Computed values

polar orthorhombic HfO2 (space group Pca21), Ti–H complex (Ti_{Hf}–H_{i}) / HSE06 / metastable transition level above valence band (0/-1) 4.74 eV / metastable transition level below conduction band (0/-1) 1.35 eV / metastable transition level above valence band (-1/-2) 3.92 eV / metastable transition level below conduction band (-1/-2) 2.17 eV / metastable transition level above valence band (-3/-4) 6.02 eV / metastable transition level below conduction band (-3/-4) 0.06 eV
ordered Hf0.5Zr0.5O2 (space group Pc), Ga–Mg complex (Ga_{Hf}–Mg_{Hf}), compositionally ordered alloy / r²SCAN / metastable transition level above valence band (-2/-3) 0.48 eV
4H-SiC, N–N complex (N_{i}–N_{i}) / HSE06 (remark: the host may rearrange around N_i–N_i(+2)) / metastable transition level above valence band (+2/+1) 2.06 eV / metastable transition level below conduction band (+2/+1) 1.08 eV
wurtzite AlN, Si–vacancy complex (Si_{Al}–v_{N}) / PBE0 / metastable transition level above valence band (-1/-2) 5.57 eV / metastable transition level above valence band (-2/-3) 5.53 eV
hexagonal La2O3 (space group P-3m1), Si–vacancy complex (Si_{La}–v_{La}) / PBE0 (remark: the host may rearrange around Si_La–v_La(+1); the host may rearrange around Si_La–v_La(0); Si_La–v_La can rearrange into a lower defect) / metastable transition level above valence band (+1/0) 1.75 eV
β-Si3N4 (space group P63/m), Mg on Si's site next to O on N's site / HSE06 (remark: the host may rearrange around Mg_Si–O_N(-3)) / metastable transition level above valence band (-2/-3) 4.95 eV / metastable transition level below conduction band (-2/-3) 0.82 eV
alpha-quartz SiO2 (space group P3221), S on O's site next to interstitial Cu / r²SCAN / metastable transition level above valence band (+1/0) 5.32 eV
bixbyite In2O3, C–Zr complex (C_{O}–Zr_{In}) / PBE0 (remark: the host may rearrange around C_O–Zr_In(+5); C_O–Zr_In(+5) may not be converged) / metastable transition level above valence band (+5/+4) 2.36 eV
m-ZrO2, Ge–La complex (Ge_{Zr}–La_{Zr}) / r²SCAN / metastable transition level above valence band (-1/-2) 3.76 eV / metastable transition level above valence band (-2/-3) 3.09 eV
α-Al2O3 (space group R-3c), C–N complex (C_{Al}–N_{O}) / HSE06 / metastable transition level above valence band (+3/+2) 1.36 eV / metastable transition level below conduction band (+3/+2) 6.75 eV / metastable transition level above valence band (+2/+1) 1.66 eV / metastable transition level below conduction band (+2/+1) 6.45 eV / metastable transition level above valence band (+1/0) 1.19 eV / metastable transition level below conduction band (+1/0) 6.92 eV
tetragonal SnO, In–Na complex (In_{Sn}–Na_{Sn}) / HSE06 / metastable transition level above valence band (0/-1) 0.16 eV / metastable transition level below conduction band (0/-1) 0.45 eV / metastable transition level above valence band (-1/-2) 0.04 eV / metastable transition level below conduction band (-1/-2) 0.58 eV
zircon-type HfSiO4, Al–F complex (Al_{Si}–F_{O}) / HSE06 (remark: Al_Si–F_O(-2) has rearranged away from the named sites; the host may rearrange around Al_Si–F_O(-2)) / metastable transition level above valence band (-1/-2) 5.80 eV / metastable transition level below conduction band (-1/-2) 1.44 eV
wurtzite GaN (space group P63mc), B on Ga's site next to interstitial Ga / r²SCAN (remark: B_Ga–Ga_i(+3) has rearranged away from the named sites) / metastable transition level above valence band (+3/+2) 1.96 eV
α-quartz GeO2 (space group P3121), P–vacancy complex (P_{Ge}–v_{O}) / r²SCAN (remark: P_Ge–v_O(+3) has rearranged away from the named sites; P_Ge–v_O(+3) may not be converged) / metastable transition level above valence band (+3/+2) 2.40 eV
calcium fluoride (CaF2) (space group Fm-3m), H interstitial (H_{i}) / HSE06 / metastable transition level above valence band (+1/0) 6.39 eV / metastable transition level below conduction band (+1/0) 3.06 eV / metastable transition level above valence band (0/-1) 5.69 eV / metastable transition level below conduction band (0/-1) 3.76 eV
BN (space group F-43m), C–Mg complex (C_{B}–Mg_{B}) / HSE06 / metastable transition level above valence band (0/-1) 5.64 eV / metastable transition level below conduction band (0/-1) 0.16 eV / metastable transition level above valence band (-1/-2) 5.40 eV / metastable transition level below conduction band (-1/-2) 0.40 eV
zinc-blende GaAs, O–Se complex (O_{As}–Se_{As}) / r²SCAN / metastable transition level above valence band (+2/+1) 0.52 eV
Si-I, As–F complex (As_{Si}–F_{i}) / r²SCAN / metastable transition level above valence band (+2/+1) 0.41 eV
beta-Ga2O3 (space group C2/m), N–Zn complex (N_{O}–Zn_{Ga}) / r²SCAN (remark: N_O–Zn_Ga(+6) is lower with its parts further apart; N_O–Zn_Ga(+6) may not be converged) / metastable transition level above valence band (+6/+5) -0.31 eV
cubic GaP, Cd–vacancy complex (Cd_{Ga}–v_{P}) / HSE06 / metastable transition level above valence band (+2/+1) 0.49 eV / metastable transition level below conduction band (+2/+1) 1.75 eV / metastable transition level above valence band (+1/0) 0.10 eV / metastable transition level below conduction band (+1/0) 2.14 eV
zircon-type ZrSiO4, F–P complex (F_{O}–P_{Si}) / HSE06 / metastable transition level above valence band (+2/+1) 4.49 eV / metastable transition level below conduction band (+2/+1) 1.96 eV / metastable transition level above valence band (+1/0) 3.22 eV / metastable transition level below conduction band (+1/0) 3.23 eV / metastable transition level above valence band (-1/-2) 5.30 eV / metastable transition level below conduction band (-1/-2) 1.15 eV
sinoite (Si2N2O), F–P complex (F_{O}–P_{Si}) / HSE06 / metastable transition level above valence band (0/-1) 5.63 eV / metastable transition level below conduction band (0/-1) 0.98 eV / metastable transition level above valence band (-1/-2) 4.91 eV / metastable transition level below conduction band (-1/-2) 1.70 eV / metastable transition level above valence band (-2/-3) 6.46 eV / metastable transition level below conduction band (-2/-3) 0.15 eV